First-principles data

With M08-HX, we obtain for Br6Tl2Zr (R-3, #148) a theoretical band gap of 6.0 eV.
Calculations on MgCdSi2P4 (I-4) with GGA-PBEsol yield a static dielectric constant of 12.
Calculations on Hg2GeSiSb4 (I-4) with r²SCAN (remark: without LO-TO splitting) yield a highest zone-center phonon of 317 cm⁻¹.
With rev-vdW-DF2, we obtain for ordered Mg0.5Hg0.5O (R-3m, #166) (under uniaxial strain of -1.2% in the [0001] direction) an energy relative to the unstrained cell of 2.368 meV/atom and a uniaxial stress, positive in tension of -4.506 GPa.
Calculations on Ca4Bi2O (I4/mmm) with DSH yield a theoretical band gap of 1.7 eV.
Calculations on HIOSr (P6_3mc, #186) with HSE yield a theoretical band gap of 4.6 eV.
Calculations on O3S3V4 (C2, #5) with BLYP (remark: doubtful: it includes the strain energy of another functional's geometry) yield a formation energy of -1.5 eV per atom.
With GGA-PBEsol, we obtain for AsLi3SSe3 (Cm, #8) an electron effective mass of 0.89 electron masses.
With r2SCAN+D4, we obtain for AgAuBaO4Sr (P-1, #2) (remark: doubtful) a static dielectric constant of 16.
With AM05, we obtain for CoGe2RuSr (I-4m2, #119) a density of states within about 0.2 eV of the Fermi level of 0.511 states/eV per atom.
Calculations on Co2MgNdP2 (P-3m1, #164) with PBEsol+DMFT yield a largest lasting moment of a d shell in the paramagnet of 0.182 μB, a largest instantaneous moment of a d shell of 1.346 μB and a mass enhancement of the quasiparticles of 1.291.
With HISS, we obtain for AlB2P2Sb (P3m1, #156) (in the unit cell of GaB2P2Sb) (remark: without LO-TO splitting) a highest zone-center phonon of 755 cm⁻¹.